DFT results

Q: What does DFT-PBEsol give for Al-site Ni at the symmetric tilt grain boundary with (101) boundary plane and [010] tilt axis in θ-CuAl2 (A = 0.92 nm² per solute) (remark: not checked against measurements; a lower structure of the clean boundary exists)?
A: The segregation energy at the most stable site, relative to a substitutional site in bulk CuAl2 (negative = favorable segregation) is -0.87 eV.